DFT results

At the r²SCAN+rVV10 level, a two-dimensional structure of SnSb2S2Te2 [R3m] (2 monolayers) (remark: doubtful) shows an ionisation energy of 5.26 eV.